| Crystal | Space group | Theory | Result | measured |
|---|---|---|---|---|
| Ni₁₂MnSb₃ | P4/mmm | r²SCAN | total DOS at the Fermi energy calculated with SOC 0.62 per eV per atom | - |
| Nb₃Se₅Cl₇ | P2₁/m | HSE | calculated band gap 2.00 eV | band gap = 1.49 eV (monoclinic, 300 K) |
| AlCuPd₄ | C2/m | r²SCAN | electronic density of states at the Fermi level N(E_F) 0.32 per eV per atom | - |
| ScBe₂KF₈ | C2/m | r²SCAN+SOC | r2SCAN band gap with spin-orbit coupling 6.57 eV | - |
| Bi₂AgBa₂ | C2/m | r²SCAN+rVV10 | V_zz at the Ag nucleus 13.8 ×10²¹ V/m²; η_Q(Ag) 0.40 | - |
| K4UNp3S8 | R-3m | r²SCAN+rVV10 | electronic density of states at the Fermi level N(E_F) 0.052 per eV per atom | - |
| Al₂Pt₉Ta | P4/mmm | r²SCAN | atomic volume 15.1 Å³/atom | - |
| RhGaNa₂O₄ | P2/m | r²SCAN+SOC | r2SCAN band gap with spin-orbit coupling 1.85 eV | - |